Calculated properties

HSE12s gives Ag<sub>2</sub>In (space group #62) an average DOS within approximately ±0.4 eV of the Fermi level of 0.250 states/eV per atom.
HSE06 gives SrIn<sub>2</sub>SnO<sub>6</sub> (space group #148) an a of 5.522 Å, a lattice constant c of 17.62 Å, a density ρ of 5.696 g/cm³, an average nearest-neighbor distance of 2.140 Å and a min. internuclear distance of 2.086 Å.
HSE06 gives a (101)-oriented surface of Ru<sub>2</sub>ZnAl<sub>3</sub> (space group #123) (t<sub>film</sub> = 8.7 Å) (remark: doubtful: it includes the strain energy of another functional's geometry) a surface energy σ of 2.43 J/m².
r²SCAN predicts that a (0001)-oriented surface of V<sub>3</sub>N<sub>2</sub> (space group #167) (t<sub>film</sub> = 7.1 Å) has a surface energy σ of 2.87 J/m².
r2SCAN+D3(BJ) gives Pt substituting for Ca in CaSnO3 (space group R-3) (1 in 6) a net spin magnetization integrated over the cell of 2 Bohr magnetons and a maximum local spin moment of 1.327 Bohr magnetons.
HSE06 gives the (11-20) surface of Ni2AgAl3 (space group P3m1) (4.2 Å film) a workfunction of 4.41 eV.
PBEsol gives a neutral Al-site vacancy (VAl) (site 2 of 6) in Ru<sub>3</sub>NiAl<sub>6</sub> (space group #38) (30-site supercell, all Δμ = 0 relative to the elemental phases) a formation enthalpy of 2.27 eV.
MS-B86bl gives a neutral Ta self-interstitial (Ta<sub>i</sub>) in VTaO<sub>4</sub> (space group #13) (24 atoms per supercell) (remark: doubtful) a net spin magnetization integrated over the cell of 7.001 Bohr magnetons and a maximum local spin moment of 2.393 Bohr magnetons.
HSE06 gives the (010) surface of NbPtGe (space group P21/m) (3.9 Å film) an average DOS within approximately ±0.2 eV of the Fermi level of 0.439 states/eV per atom.
PBEsol+DMFT predicts that a (100)-oriented surface of Mn<sub>3</sub>Fe (space group #139) (t<sub>film</sub> = 3.5 Å) has a maximum dynamically screened moment of a d shell in the paramagnetic state of 3.818 Bohr magnetons and a largest instantaneous d-electron local moment of 3.914 Bohr magnetons.
HSE06 gives a (11-20)-oriented surface of BaSrNCl (space group #160) (t<sub>film</sub> = 3.9 Å) a surface energy σ of 0.36 J/m².
PBEsol gives Pt substituting for Ni in HfCoNiSi3 (space group R3m) (1 in 4) an energy of substitution of -0.57 eV.